Calculations on the Ga-La pair (GaZr–LaZr) in baddeleyite (zirconia) (charge -1, spin 1/2, about C1 symmetry, nucleus: Zr with 7 O at 2.07 to 2.22 Å, 2.18 Å from the atom with the most spin) with HSE06 (remark: this charge is never the stable one; the isotropic part is numerically unsure by about 3 MHz; the isotropic part lacks core polarization) yield a smallest-magnitude principal value of the ⁹¹Zr hyperfine tensor of 5.55 MHz, a ⁹¹Zr hyperfine interaction tensor eigenvalue of second-largest magnitude of 5.90 MHz and a ⁹¹Zr hyperfine interaction tensor eigenvalue of greatest magnitude of 6.61 MHz.